Calculated properties

Formula  Symmetry  System  Functional  Remark  Result
tetragonal BaAgSn  P4/nmm, No. 129  Ag_Sn⁰ center, periodic cell with 24 atoms  r²SCAN  -  mean outward shift of the defect site's first shell of neighbours 0.234 Å; largest shift of a host atom 0.237 Å
trigonal Ba₃Y₂MoO₉  P3̄m1, No. 164  Va_Ba⁰ center (site 1 of 2), periodic cell with 30 atoms  r²SCAN  -  mean outward shift of the defect site's first shell of neighbours 0.058 Å; largest shift of a host atom 0.117 Å
orthorhombic UAu₂Al₂  Cmme, No. 67  Au_U⁰ center, periodic cell with 30 atoms  PBEsol  not the ground state  mean outward shift of the defect site's first shell of neighbours 0.010 Å; largest shift of a host atom 0.185 Å
tetragonal MgVPd₁₄  P4/mmm, No. 123  Va_Pd⁰ center (site 2 of 5), periodic cell with 32 atoms  PBEsol  -  mean outward shift of the defect site's first shell of neighbours -0.029 Å; largest shift of a host atom 0.041 Å
trigonal Hf₃Zr₃NiSb₂  P31m, No. 157  Va_Sb⁰ center, periodic cell with 27 atoms  r²SCAN  -  mean outward shift of the defect site's first shell of neighbours -0.024 Å; largest shift of a host atom 0.081 Å
hexagonal TiPdIn  P6₃/mmc, No. 194  Pd_Ti⁰ center, periodic cell with 36 atoms  r²SCAN  -  mean outward shift of the defect site's first shell of neighbours 0.030 Å; largest shift of a host atom 0.254 Å
tetragonal CaLaCo₄P₄  P4/mmm, No. 123  Va_Ca⁰ center, periodic cell with 40 atoms  r²SCAN  -  mean outward shift of the defect site's first shell of neighbours -0.025 Å; largest shift of a host atom 0.039 Å
MnFe6Ga6  Immm  neutral Mn-on-Ga antisite (6-fold site), 26-atom cell  PBEsol  -  mean outward shift of the defect site's first shell of neighbours 0.016 Å; largest shift of a host atom 0.308 Å
cubic HfPtNi₄  F4̄3m, No. 216  Hf_Ni⁰ center, periodic cell with 24 atoms  r²SCAN  -  mean outward shift of the defect site's first shell of neighbours 0.047 Å; largest shift of a host atom 0.158 Å
tetragonal SrAuF₄  I4/mcm, No. 140  Au_Sr⁰ center, periodic cell with 24 atoms  r²SCAN  -  mean outward shift of the defect site's first shell of neighbours 0.042 Å; largest shift of a host atom 0.065 Å
NaSeAsS  Cc  neutral S-on-Se antisite, 32-atom cell  HSE06  -  mean outward shift of the defect site's first shell of neighbours -0.059 Å; largest shift of a host atom 0.090 Å
cubic Mg₇In  Fm3̄m, No. 225  Va_In⁰ center, periodic cell with 64 atoms  r²SCAN  -  mean outward shift of the defect site's first shell of neighbours 0.009 Å; largest shift of a host atom 0.016 Å
monoclinic Sn₃Si₅C₃Ge₅  Pm, No. 6  C_Ge⁰ center (site 2 of 5), periodic cell with 32 atoms  r²SCAN  -  mean outward shift of the defect site's first shell of neighbours -0.318 Å; largest shift of a host atom 0.425 Å
orthorhombic LiB₆C  Amm2, No. 38  Va_B⁰ center (site 2 of 5), periodic cell with 64 atoms  r²SCAN  -  mean outward shift of the defect site's first shell of neighbours 0.035 Å; largest shift of a host atom 0.187 Å
tetragonal NiAu₂Zn  P4/mmm, No. 123  Ni_Au⁰ center, periodic cell with 32 atoms  r²SCAN  -  mean outward shift of the defect site's first shell of neighbours -0.082 Å; largest shift of a host atom 0.133 Å
orthorhombic Ga₃BNP₃  Amm2, No. 38  Va_P⁰ center (next to 2 B), periodic cell with 32 atoms  r²SCAN  doubtful: the result may have an error that comes from the set-up or the analysis  mean outward shift of the defect site's first shell of neighbours 0.428 Å